Computed values

amorphous SiO$_{2}$ with 4.1 OH per 100 Å² of surface, reaction O-[C4H12NSi]* + Hf(MeCp)2Me2 → O-Hf(MeCp)2Me* + [C4H12NSi]Me (Hf(MeCp)2Me2 = dimethylbis(methylcyclopentadienyl)hafnium) at a full inhibitor layer of bis(dimethylamino)dimethylsilane (bound by SiMe2(NMe2)2 + H* → SiC4H12N* + C2H7N; 2.1 per nm²), A = 1.45 nm² per cell / r²SCAN+rVV10 (remark: not checked against measurements; a higher saddle may lie on the way; from a constrained structure, not a true saddle; one patch of a glass that a learned potential made; the slab has a lower form) / TS energy relative to separated reactants: 1.86 eV / activation barrier relative to the adsorbed state: 2.74 eV